Computed values

Task: estimate the r²SCAN result for Zr2V3Mo (R-3m).
Answer: absorption cross section per particle volume (C_abs/V) for a small sphere immersed in water, 400 to 700 nm 10 μm²/μm³ and absorption cross section per particle volume (C_abs/V) for a small sphere immersed in water, 700 to 1350 nm 3.6 μm²/μm³

Q: What does r²SCAN give for V4Cr3 (R-3m)?
A: The absorption cross section per particle volume (C_abs/V) for a small sphere immersed in water, 400 to 700 nm is 9.4 μm²/μm³ and the absorption cross section per particle volume (C_abs/V) for a small sphere immersed in water, 700 to 1350 nm is 3.9 μm²/μm³.

Q: What does r²SCAN give for Sc6As3P2S (C2/m)?
A: The absorption cross section per particle volume (C_abs/V) for a small sphere immersed in water, 400 to 700 nm is 12 μm²/μm³ and the absorption cross section per particle volume (C_abs/V) for a small sphere immersed in water, 700 to 1350 nm is 5.1 μm²/μm³.

Q: What does r²SCAN give for Mn3Si (Fm-3m)?
A: The absorption cross section per particle volume (C_abs/V) for a small sphere immersed in water, 400 to 700 nm is 6.7 μm²/μm³ and the absorption cross section per particle volume (C_abs/V) for a small sphere immersed in water, 700 to 1350 nm is 5.9 μm²/μm³.

Q: What does r²SCAN give for CeRuIn (C2/m)?
A: The absorption cross section per particle volume (C_abs/V) for a small sphere immersed in water, 400 to 700 nm is 15 μm²/μm³ and the absorption cross section per particle volume (C_abs/V) for a small sphere immersed in water, 700 to 1350 nm is 5.3 μm²/μm³.

Task: estimate the r²SCAN result for Ba3AgIn2 (Cmmm).
Answer: absorption cross section per particle volume (C_abs/V) for a small sphere immersed in water, 400 to 700 nm 27 μm²/μm³ and absorption cross section per particle volume (C_abs/V) for a small sphere immersed in water, 700 to 1350 nm 6.9 μm²/μm³

Q: What does r²SCAN give for La5N4F (Immm)?
A: The absorption cross section per particle volume (C_abs/V) for a small sphere immersed in water, 400 to 700 nm is 7.8 μm²/μm³ and the absorption cross section per particle volume (C_abs/V) for a small sphere immersed in water, 700 to 1350 nm is 31 μm²/μm³.

Task: estimate the r²SCAN result for Sr2Ir2Zn3Ga (Cm).
Answer: absorption cross section per particle volume (C_abs/V) for a small sphere immersed in water, 400 to 700 nm 19 μm²/μm³ and absorption cross section per particle volume (C_abs/V) for a small sphere immersed in water, 700 to 1350 nm 6.6 μm²/μm³

Q: What does r²SCAN give for CoPdZn2 (P4/mmm)?
A: The absorption cross section per particle volume (C_abs/V) for a small sphere immersed in water, 400 to 700 nm is 22 μm²/μm³ and the absorption cross section per particle volume (C_abs/V) for a small sphere immersed in water, 700 to 1350 nm is 6.2 μm²/μm³.

Q: What does r²SCAN give for Pt7AlSn2 (I4/mmm)?
A: The absorption cross section per particle volume (C_abs/V) for a small sphere immersed in water, 400 to 700 nm is 14 μm²/μm³ and the absorption cross section per particle volume (C_abs/V) for a small sphere immersed in water, 700 to 1350 nm is 5.5 μm²/μm³.

Task: estimate the r²SCAN result for LuPt2Si2 (I4/mmm).
Answer: absorption cross section per particle volume (C_abs/V) for a small sphere immersed in water, 400 to 700 nm 21 μm²/μm³ and absorption cross section per particle volume (C_abs/V) for a small sphere immersed in water, 700 to 1350 nm 5.8 μm²/μm³

Q: What does r²SCAN give for Na2MgPb (P63/mmc)?
A: The absorption cross section per particle volume (C_abs/V) for a small sphere immersed in water, 400 to 700 nm is 15 μm²/μm³ and the absorption cross section per particle volume (C_abs/V) for a small sphere immersed in water, 700 to 1350 nm is 2.5 μm²/μm³.

Q: What does r²SCAN give for Pd8PtAl2 (C2/m)?
A: The absorption cross section per particle volume (C_abs/V) for a small sphere immersed in water, 400 to 700 nm is 16 μm²/μm³ and the absorption cross section per particle volume (C_abs/V) for a small sphere immersed in water, 700 to 1350 nm is 3.6 μm²/μm³.

Q: What does r²SCAN give for Sr2Mg6Sn3 (P-62m)?
A: The absorption cross section per particle volume (C_abs/V) for a small sphere immersed in water, 400 to 700 nm is 11 μm²/μm³ and the absorption cross section per particle volume (C_abs/V) for a small sphere immersed in water, 700 to 1350 nm is 4.0 μm²/μm³.

Task: estimate the r²SCAN result for Pd9AuTe2 (P4/mmm).
Answer: absorption cross section per particle volume (C_abs/V) for a small sphere immersed in water, 400 to 700 nm 15 μm²/μm³ and absorption cross section per particle volume (C_abs/V) for a small sphere immersed in water, 700 to 1350 nm 3.3 μm²/μm³

Task: estimate the r²SCAN result for BaCa2Mg9 (R-3m).
Answer: absorption cross section per particle volume (C_abs/V) for a small sphere immersed in water, 400 to 700 nm 24 μm²/μm³ and absorption cross section per particle volume (C_abs/V) for a small sphere immersed in water, 700 to 1350 nm 3.5 μm²/μm³

Q: What does r²SCAN give for Y2ScP3 (I4/mmm)?
A: The absorption cross section per particle volume (C_abs/V) for a small sphere immersed in water, 400 to 700 nm is 13 μm²/μm³ and the absorption cross section per particle volume (C_abs/V) for a small sphere immersed in water, 700 to 1350 nm is 4.0 μm²/μm³.

Task: estimate the r²SCAN result for Sr3Zn4 (Cmcm).
Answer: absorption cross section per particle volume (C_abs/V) for a small sphere immersed in water, 400 to 700 nm 27 μm²/μm³ and absorption cross section per particle volume (C_abs/V) for a small sphere immersed in water, 700 to 1350 nm 5.6 μm²/μm³

Task: estimate the r²SCAN result for MoPd2Pt (I4/mmm).
Answer: absorption cross section per particle volume (C_abs/V) for a small sphere immersed in water, 400 to 700 nm 6.6 μm²/μm³ and absorption cross section per particle volume (C_abs/V) for a small sphere immersed in water, 700 to 1350 nm 2.7 μm²/μm³

Task: estimate the r²SCAN result for NbCu (Cmcm).
Answer: absorption cross section per particle volume (C_abs/V) for a small sphere immersed in water, 400 to 700 nm 12 μm²/μm³ and absorption cross section per particle volume (C_abs/V) for a small sphere immersed in water, 700 to 1350 nm 4.0 μm²/μm³

Task: estimate the r²SCAN result for Zr2Ag3Au2 (Cmmm).
Answer: absorption cross section per particle volume (C_abs/V) for a small sphere immersed in water, 400 to 700 nm 20 μm²/μm³ and absorption cross section per particle volume (C_abs/V) for a small sphere immersed in water, 700 to 1350 nm 4.5 μm²/μm³

Q: What does r²SCAN give for TiNb2Ge (Cmcm)?
A: The absorption cross section per particle volume (C_abs/V) for a small sphere immersed in water, 400 to 700 nm is 14 μm²/μm³ and the absorption cross section per particle volume (C_abs/V) for a small sphere immersed in water, 700 to 1350 nm is 3.9 μm²/μm³.

Task: estimate the r²SCAN result for ScCuAs2 (P4/nmm).
Answer: absorption cross section per particle volume (C_abs/V) for a small sphere immersed in water, 400 to 700 nm 14 μm²/μm³ and absorption cross section per particle volume (C_abs/V) for a small sphere immersed in water, 700 to 1350 nm 5.0 μm²/μm³

Task: estimate the r²SCAN result for LaPd3Al2 (P6/mmm).
Answer: absorption cross section per particle volume (C_abs/V) for a small sphere immersed in water, 400 to 700 nm 25 μm²/μm³ and absorption cross section per particle volume (C_abs/V) for a small sphere immersed in water, 700 to 1350 nm 5.4 μm²/μm³